MnPbTl2O6 (#146) | DFT-r2SCAN | magnitude of the Mn spin magnetic moment with spin-orbit coupling 2.54 Bohr magnetons
Mn5Rh6Sn (Immm) | DFT-r2SCAN | magnitude of the Mn spin magnetic moment with spin-orbit coupling 3.94 Bohr magnetons